Calculated properties

Hf$_{5}$H$_{3}$ (space group R-3m) was studied in PBEsol, where its mass density equals 12.94 g/cc and its electronic density of states at the Fermi level N(E$_{F}$) equals 0.47 per eV per atom. Within r²SCAN, CoRu$_{2}$Al$_{3}$Ge$_{2}$ (space group P-1) is found to have a mass density of 7.08 g/cc, an energy of cohesion of 4.91 eV/atom and an electronic density of states at the Fermi level N(E$_{F}$) of 0.134 per eV per atom. Within r2SCAN+rVV10, CsZnPS4 (space group I222) is found to have a mass density of 2.90 g/cc, an energy relative to competing phases of 31 meV atom⁻¹ and an energy of cohesion of 3.47 eV/atom. Within optB86b-vdW, Ge2BrCl3 (space group P21/m) is found to have a mass density of 3.50 g/cc and an energy relative to competing phases of 7 meV atom⁻¹. BaSn4Te5 (space group I4/mmm) was studied in r²SCAN, where its mass density equals 5.91 g/cc, its energy relative to competing phases equals 59 meV atom⁻¹ and its energy of cohesion equals 3.22 eV/atom. GaSe (space group P-6m2) was studied in r2SCAN+D4, where its mass density equals 5.01 g/cc and its energy relative to competing phases equals -92 meV atom⁻¹. When GaSe (hexagonal, layered) is measured, the density is 5.03 g/cm³. AgBiTi$_{2}$O$_{6}$ (space group R3) was studied in r²SCAN, where its mass density equals 7.07 g/cc, its energy relative to competing phases equals 52 meV atom⁻¹ and its energy of cohesion equals 5.47 eV/atom. Within r²SCAN, LiZr2N3 (space group Immm) is found to have a mass density of 5.47 g/cc and an energy of cohesion of 6.26 eV/atom. Within r2SCAN+rVV10, InGaSe$_{2}$ (space group R3m) is found to have a mass density of 5.28 g/cc, an energy relative to competing phases of 29 meV atom⁻¹ and an energy of cohesion of 3.41 eV/atom. Within r2SCAN+rVV10, Tl$_{2}$PdTeS (space group Pmc2$_{1}$) is found to have a mass density of 8.52 g/cc, an energy of cohesion of 3.33 eV/atom and an electronic density of states at the Fermi level N(E$_{F}$) of 0.072 per eV per atom. Within r²SCAN, LiRu (space group Pm-3m) is found to have a mass density of 7.21 g/cc, an energy of cohesion of 3.37 eV/atom and an electronic density of states at the Fermi level N(E$_{F}$) of 0.599 per eV per atom. Within r²SCAN, NaAl$_{2}$Ge (space group I4/mmm) is found to have a mass density of 3.15 g/cc, an energy relative to competing phases of 49 meV atom⁻¹, an energy of cohesion of 3.18 eV/atom and an electronic density of states at the Fermi level N(E$_{F}$) of 0.18 per eV per atom. PaN2 (space group Fm-3m) was studied in PBEsol, where its mass density equals 11.10 g/cc and its electronic density of states at the Fermi level N(E$_{F}$) equals 0.91 per eV per atom. Within r2SCAN+rVV10, Au$_{2}$BrCl (space group Cmm2) is found to have a mass density of 8.13 g/cc, an energy relative to competing phases of 19 meV atom⁻¹ and an energy of cohesion of 2.80 eV/atom. Within r²SCAN, Rb2CaNiH6 (space group Fm-3m) is found to have a mass density of 3.30 g/cc, an energy relative to competing phases of 139 meV atom⁻¹ and an energy of cohesion of 2.48 eV/atom. Within r²SCAN, CrB-type NbB (space group Cmcm) is found to have a mass density of 7.54 g/cc, an energy relative to competing phases of -49 meV atom⁻¹, an energy of cohesion of 7.14 eV/atom and an electronic density of states at the Fermi level N(E$_{F}$) of 0.23 per eV per atom. When it is measured, the density is 7.5 g/cm³ (theoretical (X-ray) density).